CsLiTeBr4Cl2 (C2, No. 5)
functional: AM05
electron effective mass m*: 1.67 m0